Calculated properties

According to r2SCAN+rVV10, the band of the O-H stretch of weakly hydrogen-bonded OH bonded to Si (the higher in wavenumber of 2 such; 2 modes per cell) at the reacting site before the step O-H* + Si(nPr)(OMe)3 → O-Si(OMe)3* + C3H8 on hydroxylated (101) face of α-cristobalite SiO₂ with 4.9 OH nm⁻² present as single silanols (simulation cell of 1.6 nm²) (remark: such values missed their lab check in r2SCAN+rVV10) has a harmonic wavenumber (intensity-weighted mean) of 3773 cm-1 and a harmonic wavenumber with D in place of H of 2748 cm-1.